{"compound": "Hg3SeF4", "space_group": "No. 9", "method": "strained cells' levels (r²SCAN, without spin-orbit coupling)", "electron deformation potential [eV]": 0.8}